As1 In3 Se3 (space group Cm) / HSE06 + spin-orbit coupling / undoped conductivity over relaxation time (600 K) 0.00098 ×10¹⁸ per Ω m s / undoped conductivity over relaxation time (900 K) 0.030 ×10¹⁸ per Ω m s
Nb2O2F3 (space group C2/c) / r2SCAN and HSE06 / electronic permittivity 5.54 / ionic permittivity 8.38 / refractive index 2.35 / birefringence 0.640 / reflectance below the gap 0.163 / electronic polarisability 13.0 Å³ per formula unit
crawfordite (Na3Sr(CO3)(PO4)) / DFT (r2SCAN) (remark: signs depend on the cell's orientation) / piezoelectric stress coefficient (e34) 0.12 C/m² / piezoelectric stress coefficient (e36) 0.07 C/m²
La1 O1 Sb1 Zn1 (space group P4/nmm) / DFT (r2SCAN) / mean phonon frequency (La) 123 cm-1 / mean phonon frequency (Zn) 120 cm-1 / mean phonon frequency (Sb) 111 cm-1 / mean phonon frequency (O) 339 cm-1